Computed values

crystal	symmetry	system	method	remark	result
Mg4SnSiO8	F-43m	+3% biaxial strain in the (001) plane, other dimensions held	GGA-PBE	doubtful	hole mass (harmonic mean over directions) 3.365 m_e
Sr₂Br₃I	No. 187	biaxial ε_∥ = +0.75%, (101̄0) plane	DFT-LDA	-	hole mass (harmonic mean over directions) 2.529 m_e; energy relative to the unstrained cell 0.686 meV/atom; mean in-plane stress, positive in tension 0.352 GPa
Al₂SeS	-	2D form, in-plane ε_xx = ε_yy = +2%	GGA-PBEsol	-	hole mass (harmonic mean over directions) 2.496 m_e
h-BN	P63/mmc	at 1 GPa	rev-vdW-DF2	doubtful	hole mass (harmonic mean over directions) 0.926 m_e
ZnGe2HfO5	P3m1	-	rVV10	doubtful: the gap is so narrow that the bands may be inverted	hole mass (harmonic mean over directions) 0.709 m_e
ScAlNb2O8	C222	-	GGA-PBEsol	doubtful	hole mass (harmonic mean over directions) 3.608 m_e
ScInN₂	No. 12	-	GGA-PBEsol	-	hole mass (harmonic mean over directions) 0.526 m_e
La₂YAl₃O₉	No. 65	-	AM05	-	hole mass (harmonic mean over directions) 0.856 m_e